Calculated properties

Formula  Case  Functional  Remark  Result
polar orthorhombic (Pca21) Hf0.5Zr0.5O2 with Sn on 6.25% of the cation sites  (111) film at +2% biaxial strain, one quasi-random Hf15Zr15Sn2O64 cell, single domain, axis 1 the long one and 3 along the polarization as counted from fluorite  PBEsol  not checked against measurements  d33,eff of a clamped film along the film normal -1.78 pm/V
gaseous GeCl3(dmae)  name: trichloro(2-dimethylaminoethoxy)germane  G0W0@ωB97X-D3(BJ)//ωB97X-D3(BJ)  -  E_B of occupied level 7 (numbered from the HOMO, degenerate levels grouped) 12.3 eV; E_B of occupied level 8 (numbered from the HOMO, degenerate levels grouped) 13.1 eV; E_B of occupied level 9 (numbered from the HOMO, degenerate levels grouped) 13.6 eV; E_B of occupied level 10 (numbered from the HOMO, degenerate levels grouped) 13.9 eV; E_B of occupied level 11 (numbered from the HOMO, degenerate levels grouped) 14.1 eV; E_B of occupied level 12 (numbered from the HOMO, degenerate levels grouped) 15.1 eV